DFT results

RPBE on rescaled rev-vdW-DF2 geometries gives one Pt atom filling a single Si vacancy 0.7 Å beneath the Si/Ti-terminated (210) facet of TiSi (b shortest, a longest axis (b < c < a)) (remark: the same calculation in rev-vdW-DF2 missed its lab check on pure metals) a substitution energy of Pt for Si relative to bulk Pt and bulk Si of 0.05 eV and a segregation energy relative to the equivalent site 5.0 Å below the surface (negative if this site is favored) of -0.31 eV. RPBE on rescaled rev-vdW-DF2 geometries gives Ir in place of one Ti atom 4.2 Å below the Si-terminated C49-TiSi2(021) surface (axes a < c < b) (remark: the same calculation in rev-vdW-DF2 missed its lab check on pure metals; the real surface would probably be partly covered by its own adatoms) a substitution energy of Ir for Ti relative to bulk Ir and bulk Ti of 2.01 eV and a segregation energy relative to the equivalent site 4.5 Å below the surface (negative if this site is favored) of -0.03 eV.